Calculated properties

Crystal; System; Method; Remark; Result
amorphous InGaZnO4 (a-InGaZnO4); "O atom (bonded to 2 In, 1 Ga and 1 Zn; 3.74 Å from the defect) at interstitial H (charge +1; as a hydroxyl; nearest metals In at 2.5 Å, In at 2.7 Å, In at 2.7 Å, Ga at 2.7 Å and Ga at 2.8 Å)"; LAK on r2SCAN geometries; "such values missed their lab check; a learned potential made the glass"; ¹⁷O NMR quadrupolar coupling parameter C_Q 1.77 MHz
amorphous In-Ga-Zn oxide (In:Ga:Zn = 4:2:3); O atom (bonded to 2 In and 2 Zn at 2.03 to 2.26 Å), defect-free, quenched sample 4; r2SCAN with semicore states; "such values missed their lab check; a learned potential made the glass"; ¹⁷O NMR quadrupolar coupling parameter C_Q 2.42 MHz
amorphous oxide with a metal composition of In:Ga:Zn = 3:1:1; "O atom (bonded to 3 In and 1 Ga; 2.70 Å from the defect) at an O vacancy holding one H (charge +1; as H on metal; the missing O was bonded to 3 In; nearest metals In at 2.0 Å, In at 2.1 Å, In at 2.2 Å, In at 3.2 Å and Ga at 3.6 Å)"; r²SCAN; "such values missed their lab check; a learned potential made the glass"; "¹⁷O NMR quadrupolar coupling parameter C_Q 1.72 MHz; electric field gradient asymmetry parameter 0.08"
amorphous oxide with a metal composition of In:Ga:Zn = 5:1:3; "O atom (bonded to 2 In and 1 Ga; 2.96 Å from the defect) at an O vacancy holding two H (charge +2; as one H on metal and a hydroxyl; the missing O was bonded to 3 In and 1 Zn; nearest metals In at 2.1 Å, In at 2.1 Å, In at 2.6 Å, Zn at 2.7 Å and In at 3.6 Å)"; LAK on r2SCAN geometries; "such values missed their lab check; a learned potential made the glass; includes a lasting rearrangement of the glass"; ¹⁷O NMR quadrupolar coupling parameter C_Q 3.99 MHz